Calculated properties

We ran PBEsol on Ba$_2$LaTaO$_6$ [#12] and found that its shear modulus (VRH average) is 44.52 GPa, its Young's modulus (Voigt–Reuss–Hill average) is 120.1 GPa, its Poisson's ratio (Voigt–Reuss–Hill average) is 0.348, its longitudinal wave speed c$_L$ in a polycrystal is 5.142 km s⁻¹ and its polycrystalline transverse sound velocity is 2.481 km s⁻¹.